Calculated properties

crystal  symmetry  system  functional  result
B$_2$AsP  I$\bar{4}$2d, tetragonal  at 300 K  r2SCAN  cutoff frequency for 50% of the phonon heat transport 132 1/cm; cutoff frequency for 90% of the phonon heat transport 199 1/cm
Sr2TaN3  Cmc21  holes  HSE06+SOC  thermopower at 900 K for a doping level of 1e+18 cm⁻³ 825 uV/K; thermopower at 900 K for a doping level of 1e+19 cm⁻³ 626 uV/K; thermopower at 900 K for a doping level of 1e+20 cm⁻³ 428 uV/K; thermopower at 900 K for a doping level of 1e+21 cm⁻³ 232 uV/K